Simulation summary

- Si4CGe3 (Pmm2): LDA DOS within ~0.4 eV of EF 0.098 states/eV per atom
- trigonal Zn2CdS2Te (P3m1), neutral vacant S site (next to 1 Cd and 3 Zn), 24-atom supercell, elemental reference states: HSE (remark: doubtful: it includes the strain energy of another functional's geometry) E_form 3.28 eV
- K2SbBr5 (C2): r²SCAN volume 42.9 A^3/atom
- tetragonal Ga4Si2TeSe (I-4): GGA-PBEsol volume 24.6 A^3/atom
- orthorhombic HgCdTe2 (Pnma): PET-MAD-S 1.6 (machine-learned potential) volume 41.4 A^3/atom
- monoclinic SnIn5Se6 (Cm), distant pair: r2SCAN+SOC (remark: doubtful: it includes the strain energy of another functional's geometry) pairwise interaction energy ΔE_int (positive = repulsive) 0.763 eV
- tetragonal AlIn4Ti5 (P4/mmm): SevenNet-l3i5 (machine-learned potential) (remark: without LO-TO splitting) highest phonon wavenumber at q = 0 (without LO–TO splitting) 313 cm-1
- monoclinic Sn2Se3Te (Pm), atomically thin sheet, 1-layer slab: r2SCAN+D3(BJ) (remark: doubtful) electron affinity (EA) 5.51 eV
- SrPdZnGe2 (I-4m2), (100) surface, 4.3 Å film: r²SCAN mean nearest-neighbour distance 2.610 Å, extent of the slab's atomic coordinates along the surface normal 3.305 Å, smallest interatomic separation 2.484 Å
- NaCl-type thorium mononitride, (001) surface plane, 12.8 Å thick: r²SCAN surface formation energy 1.29 J/m2
- orthorhombic ruthenium diboride, B-site Al, 1 of 16 replaced: r²SCAN cell parameter a 2.943 Å, unit-cell parameter b 4.695 Å, cell parameter along the c axis 4.074 Å, mean dopant–neighbour distance over the 3 closest atoms 2.125 Å, atomic volume change ΔΩ/Ω0 4.678 %
- monoclinic Ge7Si3C4 (Cm), neutral Ge on the Si site (next to 3 Ge and 1 Si), 42-atom supercell, elemental reference states: r²SCAN E_form 0.23 eV
- Sc4CoNi3 (P4/mmm), (110) surface, 8.8 Å film: r²SCAN DOS within ~0.2 eV of EF 0.600 states/eV per atom, spin polarization around the Fermi energy 3.29 %, largest single-site spin moment (m_max) 1.425 Bohr magnetons
- trigonal RbSe (P31m), Se-site Te (site 2 of 2), 1 of 18 replaced: HSE (remark: doubtful: it includes the strain energy of another functional's geometry) substitutional energy 0.20 eV
- ZrMoGe (Pnma): r2SCAN+SOC volume 17.5 A^3/atom
- chalcopyrite-type zinc germanium phosphide, Ge-site Te, 1 of 8 replaced: GGA-PBEsol substitutional energy 2.61 eV